Relaxed structures from a DFT study of the etch step Cl2(g) → Cl (on 1 Ge) + Cl (on 1 O) (Cl2 breaking its Cl-Cl bond) on bare rutile GeO2(110)

They can include metastable forms, forms that only their symmetry keeps from distorting, and reference structures, such as a clean host or a free molecule. Many lattices were held, and may come from another functional. Learned potentials proposed many of the starting structures, and made any amorphous part.

A slab (2 Cl, 48 Ge and 96 O atoms), relaxed in r2SCAN+rVV10 with the first 72 atoms held:
146
Lattice="10.6193 0 0 3.3333 10.0826 0 0 0 27.5" pbc="T T F"
O 6.471 0.84 6
O 8.796 2.521 6
O 11.121 4.201 6
O 2.828 5.881 6
O 5.153 7.562 6
O 7.478 9.242 6
Ge 5.308 0 7.066
Ge 7.633 1.681 7.066
Ge 9.959 3.361 7.066
Ge 12.284 5.041 7.066
Ge 3.99 6.722 7.066
Ge 6.316 8.402 7.066
O 8.778 0.096 7.162
O 4.163 1.584 7.163
O 11.103 1.776 7.162
O 6.489 3.264 7.163
O 2.809 3.457 7.162
O 8.814 4.944 7.163
O 5.135 5.137 7.162
O 11.139 6.625 7.163
O 7.46 6.818 7.162
O 2.846 8.305 7.163
O 9.786 8.498 7.162
O 5.171 9.986 7.163
Ge 10.618 0 7.459
Ge 2.324 1.68 7.459
Ge 4.649 3.361 7.459
Ge 6.975 5.041 7.459
Ge 9.3 6.722 7.459
Ge 11.626 8.402 7.459
O 6.47 0.84 8.44
O 8.796 2.52 8.44
O 11.121 4.2 8.44
O 2.827 5.881 8.44
O 5.153 7.561 8.44
O 7.478 9.242 8.44
O 10.617 0 9.256
O 2.323 1.68 9.256
O 4.649 3.361 9.256
O 6.974 5.041 9.256
O 9.299 6.722 9.256
O 11.625 8.402 9.256
Ge 6.47 0.84 10.282
Ge 8.795 2.52 10.282
Ge 11.121 4.2 10.282
Ge 2.827 5.881 10.282
Ge 5.152 7.561 10.282
Ge 7.478 9.242 10.282
O 8.347 0.692 10.391
O 4.593 0.988 10.39
O 10.672 2.372 10.391
O 6.918 2.668 10.39
O 2.378 4.053 10.391
O 9.244 4.349 10.39
O 4.704 5.733 10.391
O 11.569 6.029 10.39
O 7.029 7.413 10.391
O 3.275 7.71 10.39
O 9.355 9.094 10.391
O 5.601 9.39 10.39
Ge 1.161 0.84 10.512
Ge 3.486 2.52 10.512
Ge 5.811 4.201 10.512
Ge 8.137 5.881 10.512
Ge 10.462 7.562 10.512
Ge 12.788 9.242 10.512
O 10.617 -0.001 11.677
O 2.323 1.68 11.677
O 4.649 3.36 11.677
O 6.974 5.041 11.677
O 9.3 6.721 11.677
O 11.625 8.402 11.677
O 6.476 0.843 12.249
O 2.828 5.88 12.248
O 5.153 7.561 12.25
O 7.478 9.241 12.247
O 8.796 2.519 12.258
O 11.116 4.196 12.25
Ge 5.309 0.001 13.407
Ge 7.638 1.684 13.432
Ge 9.953 3.356 13.43
Ge 12.282 5.04 13.408
Ge 3.99 6.721 13.415
Ge 6.316 8.402 13.416
O 8.742 0.146 13.543
O 4.2 1.532 13.533
O 11.067 1.826 13.543
O 6.524 3.214 13.54
O 2.771 3.508 13.536
O 8.85 4.895 13.538
O 5.097 5.189 13.538
O 11.177 6.573 13.533
O 7.423 6.87 13.537
O 2.883 8.252 13.534
O 9.748 8.548 13.536
O 5.209 9.933 13.534
Ge 2.324 1.679 13.645
Ge 4.648 3.36 13.645
Ge 6.975 5.04 13.645
Ge 9.3 6.721 13.643
Ge 11.625 8.401 13.644
Ge 3.332 10.081 13.645
O 6.462 0.834 14.666
O 8.795 2.526 14.7
O 11.125 4.208 14.668
O 2.828 5.882 14.673
O 5.152 7.562 14.675
O 7.477 9.243 14.672
O 2.333 1.673 15.491
O 4.642 3.363 15.491
O 6.975 5.044 15.491
O 9.302 6.721 15.49
O 11.629 8.39 15.49
O 3.341 10.068 15.49
Ge 6.468 0.833 16.46
Ge 8.796 2.516 16.532
Ge 11.13 4.199 16.461
Ge 2.833 5.879 16.47
Ge 5.154 7.56 16.472
Ge 7.477 9.239 16.468
O 8.305 0.727 16.725
O 10.655 2.425 16.735
O 6.937 2.607 16.73
O 4.63 0.931 16.773
O 2.348 4.103 16.769
O 9.297 4.307 16.775
O 4.672 5.783 16.773
O 11.613 5.976 16.774
O 6.994 7.462 16.771
O 3.316 7.656 16.78
O 9.317 9.14 16.768
O 5.639 9.336 16.779
Ge 1.163 0.843 16.861
Ge 3.49 2.517 16.867
Ge 5.815 4.192 16.859
Ge 8.141 5.88 16.857
Ge 10.464 7.557 16.862
Ge 12.788 9.242 16.854
O 10.605 0.015 17.933
O 2.323 1.681 17.94
O 4.654 3.357 17.94
O 6.985 5.029 17.933
O 9.301 6.72 17.939
O 11.626 8.4 17.936
Cl 8.685 2.672 19.296
Cl 7.979 0.904 19.864

A slab (2 Cl, 48 Ge and 96 O atoms), relaxed in r2SCAN+rVV10 with the first 72 atoms held:
146
Lattice="10.6193 0 0 3.3333 10.0826 0 0 0 27.5" pbc="T T F"
O 6.471 0.84 6
O 8.796 2.521 6
O 11.121 4.201 6
O 2.828 5.881 6
O 5.153 7.562 6
O 7.478 9.242 6
Ge 5.308 0 7.066
Ge 7.633 1.681 7.066
Ge 9.959 3.361 7.066
Ge 12.284 5.041 7.066
Ge 3.99 6.722 7.066
Ge 6.316 8.402 7.066
O 8.778 0.096 7.162
O 4.163 1.584 7.163
O 11.103 1.776 7.162
O 6.489 3.264 7.163
O 2.809 3.457 7.162
O 8.814 4.944 7.163
O 5.135 5.137 7.162
O 11.139 6.625 7.163
O 7.46 6.818 7.162
O 2.846 8.305 7.163
O 9.786 8.498 7.162
O 5.171 9.986 7.163
Ge 10.618 0 7.459
Ge 2.324 1.68 7.459
Ge 4.649 3.361 7.459
Ge 6.975 5.041 7.459
Ge 9.3 6.722 7.459
Ge 11.626 8.402 7.459
O 6.47 0.84 8.44
O 8.796 2.52 8.44
O 11.121 4.2 8.44
O 2.827 5.881 8.44
O 5.153 7.561 8.44
O 7.478 9.242 8.44
O 10.617 0 9.256
O 2.323 1.68 9.256
O 4.649 3.361 9.256
O 6.974 5.041 9.256
O 9.299 6.722 9.256
O 11.625 8.402 9.256
Ge 6.47 0.84 10.282
Ge 8.795 2.52 10.282
Ge 11.121 4.2 10.282
Ge 2.827 5.881 10.282
Ge 5.152 7.561 10.282
Ge 7.478 9.242 10.282
O 8.347 0.692 10.391
O 4.593 0.988 10.39
O 10.672 2.372 10.391
O 6.918 2.668 10.39
O 2.378 4.053 10.391
O 9.244 4.349 10.39
O 4.704 5.733 10.391
O 11.569 6.029 10.39
O 7.029 7.413 10.391
O 3.275 7.71 10.39
O 9.355 9.094 10.391
O 5.601 9.39 10.39
Ge 1.161 0.84 10.512
Ge 3.486 2.52 10.512
Ge 5.811 4.201 10.512
Ge 8.137 5.881 10.512
Ge 10.462 7.562 10.512
Ge 12.788 9.242 10.512
O 10.617 -0.001 11.677
O 2.323 1.68 11.677
O 4.649 3.36 11.677
O 6.974 5.041 11.677
O 9.3 6.721 11.677
O 11.625 8.402 11.677
O 2.823 5.883 12.243
O 7.486 9.238 12.245
O 6.494 0.852 12.257
O 8.799 2.512 12.27
O 11.096 4.192 12.257
O 5.146 7.567 12.251
Ge 5.317 0.013 13.394
Ge 12.274 5.028 13.393
Ge 3.99 6.716 13.415
Ge 6.317 8.404 13.417
O 4.199 1.534 13.529
Ge 7.658 1.706 13.488
O 11.078 1.822 13.541
O 6.515 3.223 13.549
Ge 9.928 3.339 13.49
O 2.773 3.507 13.53
O 8.841 4.902 13.54
O 5.093 5.193 13.534
O 11.178 6.583 13.543
O 7.416 6.874 13.525
O 2.876 8.248 13.546
O 9.758 8.549 13.545
O 5.215 9.932 13.524
Ge 0.003 0.005 13.611
O 8.742 0.126 13.565
Ge 2.327 1.68 13.646
Ge 4.647 3.362 13.644
Ge 9.292 6.719 13.605
Ge 11.626 8.398 13.622
Ge 6.972 5.04 13.653
O 6.451 0.827 14.661
O 11.139 4.222 14.662
O 2.824 5.881 14.664
O 5.147 7.566 14.678
O 7.482 9.243 14.668
O 8.796 2.514 14.755
O 9.272 6.727 15.449
O 3.371 10.074 15.45
O 2.353 1.67 15.496
O 4.625 3.373 15.493
O 6.947 5.065 15.497
O 11.634 8.373 15.548
Ge 6.469 0.838 16.447
Ge 11.118 4.205 16.452
Ge 2.829 5.884 16.457
Ge 5.15 7.568 16.475
Ge 7.474 9.234 16.465
O 8.286 0.669 16.707
O 10.692 2.436 16.684
O 6.912 2.592 16.697
O 9.308 4.348 16.689
Ge 10.382 7.508 16.732
O 9.336 9.121 16.74
Ge 12.848 9.312 16.717
O 4.637 0.911 16.787
O 2.333 4.127 16.78
O 4.654 5.805 16.79
O 11.604 6.014 16.759
O 6.991 7.463 16.777
O 3.283 7.679 16.766
O 5.633 9.342 16.777
Ge 1.181 0.885 16.87
Ge 3.493 2.525 16.871
Ge 8.801 2.522 16.86
Ge 5.814 4.172 16.862
Ge 8.122 5.845 16.868
O 10.603 0.014 17.893
O 4.639 3.369 17.944
O 6.966 5.019 17.939
O 9.294 6.735 17.911
O 2.345 1.686 17.955
O 11.659 8.342 17.976
Cl 8.819 2.542 19.028
Cl 11.083 9.125 19.351

A slab (2 Cl, 48 Ge and 96 O atoms), relaxed in r2SCAN+rVV10 with the first 72 atoms held:
146
Lattice="10.6193 0 0 3.3333 10.0826 0 0 0 27.5" pbc="T T F"
O 6.471 0.84 6
O 8.796 2.521 6
O 11.121 4.201 6
O 2.828 5.881 6
O 5.153 7.562 6
O 7.478 9.242 6
Ge 5.308 0 7.066
Ge 7.633 1.681 7.066
Ge 9.959 3.361 7.066
Ge 12.284 5.041 7.066
Ge 3.99 6.722 7.066
Ge 6.316 8.402 7.066
O 8.778 0.096 7.162
O 4.163 1.584 7.163
O 11.103 1.776 7.162
O 6.489 3.264 7.163
O 2.809 3.457 7.162
O 8.814 4.944 7.163
O 5.135 5.137 7.162
O 11.139 6.625 7.163
O 7.46 6.818 7.162
O 2.846 8.305 7.163
O 9.786 8.498 7.162
O 5.171 9.986 7.163
Ge 10.618 0 7.459
Ge 2.324 1.68 7.459
Ge 4.649 3.361 7.459
Ge 6.975 5.041 7.459
Ge 9.3 6.722 7.459
Ge 11.626 8.402 7.459
O 6.47 0.84 8.44
O 8.796 2.52 8.44
O 11.121 4.2 8.44
O 2.827 5.881 8.44
O 5.153 7.561 8.44
O 7.478 9.242 8.44
O 10.617 0 9.256
O 2.323 1.68 9.256
O 4.649 3.361 9.256
O 6.974 5.041 9.256
O 9.299 6.722 9.256
O 11.625 8.402 9.256
Ge 6.47 0.84 10.282
Ge 8.795 2.52 10.282
Ge 11.121 4.2 10.282
Ge 2.827 5.881 10.282
Ge 5.152 7.561 10.282
Ge 7.478 9.242 10.282
O 8.347 0.692 10.391
O 4.593 0.988 10.39
O 10.672 2.372 10.391
O 6.918 2.668 10.39
O 2.378 4.053 10.391
O 9.244 4.349 10.39
O 4.704 5.733 10.391
O 11.569 6.029 10.39
O 7.029 7.413 10.391
O 3.275 7.71 10.39
O 9.355 9.094 10.391
O 5.601 9.39 10.39
Ge 1.161 0.84 10.512
Ge 3.486 2.52 10.512
Ge 5.811 4.201 10.512
Ge 8.137 5.881 10.512
Ge 10.462 7.562 10.512
Ge 12.788 9.242 10.512
O 10.617 -0.001 11.677
O 2.323 1.68 11.677
O 4.649 3.36 11.677
O 6.974 5.041 11.677
O 9.3 6.721 11.677
O 11.625 8.402 11.677
O 11.109 4.205 12.25
O 2.822 5.889 12.248
O 7.472 9.249 12.248
O 6.47 0.853 12.25
O 8.79 2.528 12.259
O 5.147 7.569 12.25
Ge 5.308 0.003 13.407
Ge 7.637 1.687 13.433
Ge 9.95 3.359 13.433
Ge 12.28 5.041 13.407
Ge 3.986 6.726 13.416
Ge 6.313 8.406 13.415
O 8.739 0.149 13.529
O 4.197 1.535 13.548
O 11.065 1.83 13.529
O 2.77 3.511 13.52
O 5.093 5.194 13.523
O 11.175 6.577 13.547
O 7.419 6.875 13.523
O 2.88 8.258 13.548
O 9.747 8.553 13.519
O 5.205 9.938 13.548
Ge 10.612 0.007 13.648
Ge 2.319 1.686 13.646
O 6.522 3.219 13.555
Ge 4.643 3.366 13.64
O 8.846 4.899 13.555
Ge 6.968 5.049 13.641
Ge 9.296 6.729 13.64
Ge 11.621 8.407 13.646
O 6.47 0.822 14.667
O 8.805 2.506 14.702
O 11.14 4.194 14.665
O 2.832 5.878 14.673
O 5.154 7.559 14.676
O 7.48 9.237 14.673
O 10.599 0.025 15.496
O 2.304 1.704 15.495
O 4.613 3.393 15.485
O 6.94 5.087 15.488
O 9.279 6.768 15.483
O 11.609 8.428 15.495
Ge 6.456 0.847 16.46
Ge 8.773 2.553 16.539
Ge 11.119 4.217 16.458
Ge 2.824 5.892 16.47
Ge 5.143 7.575 16.472
Ge 7.469 9.248 16.47
O 9.28 4.35 16.64
O 6.909 2.634 16.656
O 11.6 5.995 16.748
O 8.282 0.764 16.812
O 4.617 0.947 16.75
O 10.625 2.458 16.812
O 2.335 4.122 16.791
Ge 5.796 4.202 16.834
O 4.666 5.799 16.799
Ge 8.141 5.896 16.834
O 6.979 7.469 16.799
O 3.304 7.669 16.757
O 9.304 9.156 16.789
O 5.631 9.351 16.757
Ge 1.147 0.861 16.867
Ge 3.475 2.531 16.87
Ge 10.455 7.576 16.868
Ge 12.772 9.261 16.868
O 2.319 1.684 17.944
O 4.654 3.363 17.934
O 7.014 4.984 17.923
O 9.296 6.717 17.932
O 11.622 8.406 17.943
O 3.333 10.079 17.936
Cl 8.4 3.158 19.234
Cl 9.548 1.873 20.273
